Simulation summary

hexagonal Hf2Mo3C5 [P6_3/mmc, No. 194] was studied in r2SCAN, where its density equals 10.53 g/cm³, its energy above competing phases equals 74 meV/atom, its cohesive energy equals 7.24 eV/atom and its states at Fermi level equals 0.13 per eV per atom.
trigonal Zr35TaReAl17C18 [P3m1, No. 156] was studied in r2SCAN (remark: the magnetic order is undecided), where its net magnetic moment equals 0.01 μB per atom.